Calculated properties

The reaction SiH4(g) + Cl* → H* + SiH3Cl(g) (exchange with a surface group; the two bonds swap partners) at a surface Ge atom next to Si on Si(001) surface with a 2×1 surface unit cell and Cl termination (slab model with a 2.36 nm² lateral cell) was studied in ωB97M-V//r²SCAN+rVV10 with a CCSD(T) cluster correction (remark: not checked against measurements; includes a rearrangement after desorption; other bonds change too), where its E$_{a}$,overall incl. desorption (largest energy increase from any state to a later one) equals 1.47 eV.

Within PBEsol on r²SCAN geometries, an Mo atom inserted into amorphous W$_{2}$N (initial guess: largest voids, structure relaxed, mean across sites) (remark: not checked against measurements; a learned potential made the glass; the glass settled further at some sites) is found to have a solution energy referenced to bulk Mo of 0.40 eV.

An O atom (bonded to 1 In and 3 Zn; 3.04 Å from the defect) at an O vacancy (charge 0; the missing O was bonded to 1 In, 2 Ga and 1 Zn; nearest metals In at 1.2 Å, Ga at 1.7 Å, Ga at 2.3 Å, Zn at 2.6 Å and In at 3.6 Å) in amorphous InGaZnO$_{4}$ generated with a cooling rate of 270 K/ps was studied in HSE06 on r²SCAN geometries (remark: such values missed their lab check; a learned potential made the glass), where its electric quadrupole coupling constant C_Q of the O-17 nucleus equals -2.17 MHz.

Within ωB97M-V//ωB97X-D3(BJ), F atom loss from gas-phase MnF$_{2}$⁻ to give MnF⁻ (remark: not checked against measurements) is found to have an E$_{diss}$ at 0 K of 5.49 eV.

the gas-phase dissociation RuHCl → RuH + Cl was studied in PBE0-D3(BJ)//ωB97X-D3(BJ) (remark: not checked against measurements; a ground state's spin is unsure), where its BDE at 0 K equals 3.49 eV.

The oxygen-oxygen pair ($\mathrm{O_{i}}$–$\mathrm{O_{i}}$) in monoclinic Ga$_{2}$O$_{3}$ (+1 charge state, S = 1/2, symmetry close to C1) was studied in r²SCAN on HSE06 geometries (remark: this charge is never the stable one), where its total spin population on the Ga atoms equals -0.01 electrons and its total spin population on the O atoms equals 1.01 electrons.

The reaction GeH3C4H9(g) → GeH2C4H9* + H* (dissociative adsorption) at the two atoms of one dimer (bare Si and bare Si) on otherwise H-terminated Si(001)-(2×1) (simulation box cross-sectional area: 2.36 nm2) was studied in r²SCAN+rVV10, where its TS bond length of the new Ge-Si bond equals 3.09 Å, its TS bond length of the new H-Si bond equals 1.61 Å and its saddle-point distance R(Ge···H) of the bond broken in the reaction equals 1.78 Å.

Within ωB97X-D3(BJ), the gas-phase silylation Ru(C2H5)Cp(CO)2 + SiHCl3 → Ru(SiCl3)Cp(CO)2 + C2H6 is found to have a length of the newly formed Ru–Si bond in the first product of 2.30 Å, a Mayer bond order of the new Ru-Si bond in the first product of 0.94, a net atomic charge of Ru in the first product by Hirshfeld partitioning of 0.25 e, a newly formed H–C bond distance in product 2 of 1.10 Å and a MBO of the newly formed H–C bond in product 2 of 0.98.

Within ωB97M-V/SMD//B3LYP-D4 with no outer waters, the [Pd(OH)$_{2}$(H$_{2}$O)$_{4}$]2+ cation in aqueous media (singlet octahedral complex) is found to have an IAO charge on Pd of 1.69 e, an average intrinsic atomic orbital (IAO) charge per coordinated water molecule of 0.25 e, a mean q$_{IAO}$ per OH ligand of -0.34 e and a maximum hydrogen IAO charge of 0.467 e.

Boron substituting for antimony ($\mathrm{B_{Sb}}$) in tellurantimony (Sb$_{2}$Te$_{3}$) (chemical potentials referenced to the elemental phases) was studied in rev-vdW-DF2 with HSE06 band edges (remark: an unsure finite-size correction; not checked against measurements), where its defect formation energy at mid-gap equals 1.97 eV and its thermodynamically stable charge state at E$_{F}$ = E$_{VBM}$ + E$_{g}$/2 equals 0.00 e.

An O atom (of a hydroxyl; neighbours In at 2.13 Å (which has 6 O), In at 2.13 Å (5 O); H at 0.982 Å; 0.98 Å from the defect) at interstitial H (charge +1; as a hydroxyl; nearest metals Ga at 2.4 Å, In at 2.7 Å, In at 2.8 Å, Ga at 3.1 Å and Ga at 3.3 Å) in amorphous In-Ga oxide (In:Ga = 1:1) was studied in HSE06 on r²SCAN geometries (remark: such values missed their lab check; a learned potential made the glass), where its electric quadrupole coupling constant C_Q of the O-17 nucleus equals 6.95 MHz and its η (EFG) equals 0.68.

Within HSE06 on r²SCAN geometries, an O atom (bonded to 3 In and 1 Zn; 3.17 Å from the defect) at an O vacancy holding two H (charge +2; as one H on metal and a hydroxyl; the missing O was bonded to 3 In and 1 Zn; nearest metals In at 2.1 Å, In at 2.1 Å, In at 2.6 Å, Zn at 2.7 Å and In at 3.6 Å) in a-InGaZnO (In:Ga:Zn = 5:1:3) (remark: such values missed their lab check; a learned potential made the glass; includes a lasting rearrangement of the glass) is found to have an electric quadrupole coupling constant C_Q of the O-17 nucleus of 2.88 MHz.

Within LAK on r²SCAN geometries, a Ga atom (bonded to 5 O; 3.98 Å from the defect) at interstitial H (charge +1; as a hydroxyl; nearest metals In at 2.4 Å, In at 2.6 Å, Ga at 2.6 Å, Ga at 2.6 Å and Zn at 2.7 Å) in amorphous In-Ga-Zn oxide (In:Ga:Zn = 3:2:1) (remark: such values missed their lab check; a learned potential made the glass) is found to have a nuclear quadrupole coupling constant C_Q of ⁷¹Ga of 21.1 MHz.

The reaction Zn* + 2 F* + THF(g) → Zn vacancy + ZnF2(THF)(g) at a top Zn atom (originally bonded to 4 F and 1 O) on fluorinated wz-ZnO(10$\bar{1}$0), 11.9 F nm⁻² (periodic surface cell, 1.34 nm² in area) was studied in RPBE//r²SCAN+rVV10 (remark: not checked against measurements; the surface is metastable, as it has a lower form), where its ΔE$_{overall}$ per atom removed equals 0.97 eV.

initially clean monoclinic HfO$_{2}$($\bar{1}$11) with 5.3 HBr per nm² adsorbed (periodic surface cell, 1.31 nm² in area) was studied in r²SCAN+rVV10 (remark: a rebuilt layer, which a real surface needn't reach), where its n$_{bb}$,broken per simulation cell equals 2.

Within ωB97M-V//ωB97X-D3(BJ), the gas-phase dissociative ionization e⁻ + AlCl3(NCMe) → AlCl2(NCMe) + Cl⁺ + 2 e⁻ (NCMe: acetonitrile) (remark: not checked against measurements) is found to have a reaction threshold energy from thermochemistry at 0 K of 18.42 eV.